Simulation summary

According to PBE+U, Ba₅V₄NiO₁₅ (Cmmm) has an enthalpy of formation of -2.72 eV/atom.